DFT results

β-silicon nitride [P6$_{3}$/m], point defect $\mathrm{P_{N}}$, charge +1, spin 1/2, on the N site with 3 Si at a mean 1.73 Å, about C3h symmetry, nucleus: N with 3 Si at 1.76 Å, 2.78 Å from the atom with the most spin, mean of 2 alike | HSE06 hybrid DFT (remark: this charge is never the stable one) | isotropic ¹⁴N hyperfine coupling a 17.3 MHz | axial ¹⁴N hyperfine coupling b (A∥ = a + 2b) 6.13 MHz | quadrupole coupling eQVzz/h of ¹⁴N -1.68 MHz | field-gradient asymmetry η 0.00 | net spin on the atom (in its Voronoi cell) 0.116 electrons | net s spin on the atom (in its PAW sphere) 0.007 electrons
AlN (aluminum nitride), point defect $\mathrm{Si_{Al}}$, charge 0, spin 1/2, about Cs symmetry, nucleus: N with 4 Al at 1.87 to 1.88 Å, 3.52 Å from the atom with the most spin | r2SCAN on HSE06 geometries (remark: this charge is never the stable one; in a test radical the isotropic part was over 25% off the all-electron value) | isotropic ¹⁴N hyperfine coupling a 26.5 MHz | axial ¹⁴N hyperfine coupling b (A∥ = a + 2b) 1.30 MHz
GaN (gallium(III) nitride), $\mathrm{Fe_{Ga}}$-$\mathrm{V_{N}}$ complex, charge +2, spin 2, about Cs symmetry, nucleus: N with 3 Ga at 1.92 to 1.96 Å and 1 Fe at 1.93 Å, 1.93 Å from the atom with the most spin | PBEsol on HSE06 geometries | isotropic ¹⁴N hyperfine coupling a 3.08 MHz | axial ¹⁴N hyperfine coupling b (A∥ = a + 2b) 0.79 MHz | quadrupole coupling eQVzz/h of ¹⁴N -0.75 MHz | net spin on the atom (in its Voronoi cell) 0.170 electrons
sinoite (disilicon dinitride oxide), point defect $\mathrm{V_{Si}}$, charge -3, spin 1/2, about C1 symmetry, nucleus: N with 2 Si at 1.65 to 1.67 Å, with the most spin | PBEsol on HSE06 geometries | isotropic ¹⁴N hyperfine coupling a 27.5 MHz | axial ¹⁴N hyperfine coupling b (A∥ = a + 2b) 26.7 MHz | quadrupole coupling eQVzz/h of ¹⁴N 3.44 MHz | net spin on the atom (in its Voronoi cell) 0.558 electrons
h-boron nitride, point defect $\mathrm{V_{B}}$, at the measured lattice, charge -2, spin 1/2, about Cs symmetry, nucleus: N with 3 B at 1.43 to 1.61 Å, part of the defect, 2.97 Å from the atom with the most spin | r2SCAN on HSE06 geometries (remark: in a test radical the isotropic part was over 25% off the all-electron value) | isotropic ¹⁴N hyperfine coupling a -0.82 MHz | axial ¹⁴N hyperfine coupling b (A∥ = a + 2b) -0.12 MHz
ZnO (zinc(II) oxide), point defect $\mathrm{N_{O}}$, charge +1, spin 1, about C1 symmetry, nucleus: N with 4 Zn at 2.01 to 2.25 Å, part of the defect and with the most spin | PBEsol on HSE06 geometries (remark: this charge is never the stable one) | isotropic ¹⁴N hyperfine coupling a 12.8 MHz | axial ¹⁴N hyperfine coupling b (A∥ = a + 2b) -11.8 MHz | quadrupole coupling eQVzz/h of ¹⁴N -4.06 MHz | net spin on the atom (in its Voronoi cell) 1.023 electrons